Simulation summary

Cs₃Pb₄CuF₁₂ (P2/m, no. 10) was studied in PBE0, where its cell volume per atom equals 23 Å³ per atom. CsCuMgTe₂ (Cmme, no. 67) was studied in r2SCAN, where its density equals 4.93 g cm⁻³, its energy relative to competing phases equals 27 meV/atom and its cohesive energy equals 3.06 eV per atom. TiNi₇Hg₃ (P-3, no. 147) was studied in r2SCAN, where its formation energy equals 0.0 eV per atom. Within r2SCAN, MgSiO₃ (P-1, no. 2) is found to have a G of 60 GPa and a Young's modulus of elasticity of 153 GPa. In experiments on MgSiO3 (orthorhombic perovskite, Pnma), the shear modulus is 184 GPa. In experiments on MgSiO3 (phase not stated), the Young's modulus is 90 GPa (ceramic).